Computed values

Q: What does HSE06 give for GdY3Lu4O12 (space group Pm)?
A: The average electron effective mass is 0.45 mₑ.

Q: What does LDA give for monoclinic yttrium sesquioxide (space group C2/m) (P = 10 GPa)?
A: The average electron effective mass is 1.13 mₑ.

Task: estimate the PBEsol result for Na2ZnSiS4 (space group Pc) (on the lattice of Ag2ZnSiS4).
Answer: average electron effective mass 0.31 mₑ

Q: What does TASK give for CsInSnF6 (space group P312)?
A: The average electron effective mass is 1.42 mₑ.

Q: What does TASK give for Cu2InGaS4 (space group I-42m) (P = 4.5 GPa)?
A: The average electron effective mass is 0.22 mₑ.

Task: estimate the r²SCAN result for Mg2PbZnS4 (space group P3m1) (fixed Mg2HgZnS4 cell).
Answer: average electron effective mass 0.66 mₑ

Q: What does r²SCAN give for YbFCl (space group P4/nmm) (P = 3 GPa) (remark: doubtful: two programs disagree under PBEsol)?
A: The average electron effective mass is 0.47 mₑ.

Q: What does HSE06+D3 give for tetradymite-type Bi2Se2Te (+4.5% equibiaxial strain in (11-20))?
A: The average electron effective mass is 0.17 mₑ.

Q: What does r2SCAN+D3(BJ) give for C14H18Au2Cl4N2 (space group C2/m) ((001) biaxial strain, ε∥ = +1.5%, ε⊥ = 0) (remark: doubtful)?
A: The average electron effective mass is 1.62 mₑ.

Task: estimate the r²SCAN result for CsPdO6Br (space group P312).
Answer: average electron effective mass 1.57 mₑ

Q: What does vdW-DF-C09 give for MgZn7O8 (space group Cm) (-1.6% biaxial strain in the (100) plane)?
A: The average electron effective mass is 0.19 mₑ.

Q: What does r²SCAN give for BaSrTl2I6 (space group R3) (+4.5% uniaxial strain along [0001])?
A: The average electron effective mass is 1.04 mₑ.

Q: What does HSE06 give for silver hydrogen difluoride (AgHF2) (space group P63/mmc) (+2.4% equibiaxial strain in (0001))?
A: The average electron effective mass is 0.60 mₑ.

Task: estimate the PBEsol result for silicon diphosphate (SiP2O7) (space group P63/m).
Answer: average electron effective mass 0.54 mₑ

Task: estimate the GLLB-SC result for carbon dioxide (CO2) (space group P42/mnm) (P = 1 GPa).
Answer: average electron effective mass 0.81 mₑ

Q: What does GLLB-SC give for Mg3Cd3S4Se2 (space group P3m1) (-3% equibiaxial strain in (0001))?
A: The average electron effective mass is 0.24 mₑ.

Task: estimate the WC result for Rb3TcO4 (space group I-42m) (uniaxial [100] strain of +2%, laterally clamped).
Answer: average electron effective mass 1.47 mₑ

Task: estimate the r2SCAN+D3(BJ) result for Ga3AlTeSe3 (space group P3m1) (P = 2 GPa).
Answer: average electron effective mass 0.42 mₑ

Q: What does MS1 give for AlInTeS5 (space group P1)?
A: The average electron effective mass is 0.86 mₑ.

Task: estimate the r2SCAN+D3(BJ) result for N (space group P42/mnm) (at 1 GPa).
Answer: average electron effective mass 1.11 mₑ

Task: estimate the r²SCAN result for Zn5SeTe4 (space group Cm) (under uniaxial strain of +2% in the [001] direction).
Answer: average electron effective mass 0.11 mₑ

Q: What does r²SCAN give for BaPdS2 (space group Cmcm) (-3% equibiaxial strain in (001))?
A: The average electron effective mass is 0.59 mₑ.

Task: estimate the r2SCAN+D3(BJ) result for C8H16N2O8S2 (space group P-1) (-1.5% uniaxial strain along [001]) (remark: doubtful).
Answer: average electron effective mass 3.99 mₑ

Task: estimate the OFR2 result for Cd2Pb2SSe2Te (space group Amm2) (remark: doubtful).
Answer: average electron effective mass 0.36 mₑ

Q: What does rev-vdW-DF2 give for Se2S (space group P1) (-2.4% biaxial strain in the (001) plane)?
A: The average electron effective mass is 0.29 mₑ.

Task: estimate the MS2 result for Sn3Si3N8 (space group C2).
Answer: average electron effective mass 0.25 mₑ

Q: What does vdW-DF-cx give for alpha-plumbous oxide (space group P4/nmm) (under +4.5% shear between [100] and [001])?
A: The average electron effective mass is 0.30 mₑ.

Task: estimate the vdW-DF-C09 result for C4H12Cl2PtS2 (space group P21/c) (P = 1.5 GPa) (remark: doubtful).
Answer: average electron effective mass 1.51 mₑ

Q: What does r²SCAN give for Pb5S3SeTe (space group R3m) (remark: doubtful)?
A: The average electron effective mass is 0.17 mₑ.

Q: What does HSE06+D3 give for C10H12P2O4 (space group P-1) (P = 1 GPa)?
A: The average electron effective mass is 1.38 mₑ.

Q: What does HLE17 give for HgGa4As4S (space group R3m)?
A: The average electron effective mass is 0.03 mₑ.

Q: What does LDA give for Rb2KYF6 (space group Fm-3m)?
A: The average electron effective mass is 0.53 mₑ.